Compound & Symmetry & Case & Functional & Remark & Surface energy [J/m2] \\
\hline
AsYZr(100) surface & P4/nmm, tetragonal & 10.2 Å film & HSE06 & doubtful: it includes the strain energy of another functional's geometry & 1.45 \\